Simulation summary

Ba2Sr2SnS5 (space group P1), P1 order with 56% unlike pairs / DFT-HSE06 (remark: doubtful: it includes the strain energy of another functional's geometry) / energy relative to the Cm order -14.83 meV/atom
monoclinic hafnium zirconium titanium nitride (Hf$_{2}$ZrTiN$_{4}$) (space group C2/m), +2% uniaxial strain along [100] / DFT-PBEsol / volume 11.2 Å³/atom
tetragonal Mn$_{2}$LaSi$_{2}$C (space group P4/mmm), spins alternating (001) planes / TM / computed band gap 0.00 eV
CaCu2As2 (space group P4/nmm) / WC+SOC / computed band gap 0.00 eV
tetragonal intermetallic Co$_{4}$Ag$_{3}$ (space group I4/mmm) / DFT-HSE06 / magnetic moment 1.11 μB/atom
trigonal silver gallium selenide (AgGaSe$_{2}$) (space group P3m1) / MS2 / computed smallest direct gap 0.461 eV [lab value: AgGaSe2 (chalcopyrite, I-42d): band gap = 1.83 eV (300 K)]
tetragonal intermetallic Zr$_{2}$CoNiPb$_{2}$ (space group P$\bar{4}$m2) / DFT-HSE06 / magnetic moment 0.16 μB/atom
rhombohedral strontium hexafluoroplumbate (SrPbF$_{6}$) (space group R$\bar{3}$) / DFT-PBEsol / density 3.814 g/cm³ / mean distance to the nearest neighbour 2.118 Å / lattice constant a 6.311 Å / lattice constant c 15.48 Å / mean distance from the Pb site to its 6 nearest neighbours 2.078 Å
Fe14CoNi (space group I4/mmm), +2% biaxial strain in the (001) plane / DFT-PBEsol / magnetic moment 2.26 μB/atom
monoclinic intermetallic Ir$_{3}$Co$_{4}$Ru (space group Cm) / DFT-HSE06 / computed band gap 0.00 eV
Mo4V5CrCo2 (space group C2/m) / DFT-PBEsol / computed band gap 0.00 eV
trigonal Pb$_{3}$SeTe$_{2}$ (space group P$\bar{3}$m1) / PET-MAD-S 1.6 (machine-learned potential) / volume 33.2 Å³/atom
tetragonal HfCrCN (space group I$\bar{4}$m2) / AM05 / magnetic moment 0.59 μB/atom
monoclinic Zn$_{2}$Be$_{2}$TeS$_{3}$ (space group Cm) / DFT-r2SCAN (remark: doubtful) / hole mass (harmonic mean over directions) 0.367 m_e
inverse Heusler AlCoMn$_{2}$ / HSE12 (remark: doubtful) / largest spin moment on one atom 3.879 μB
Hf2MoSe6 (space group C2/m) / r²SCAN+rVV10 / magnetic moment 0.23 μB/atom